SevenNet-l3i5 (machine-learned potential) gives AlB3P3As (Pm) a formation energy per atom of -0.21 eV/atom.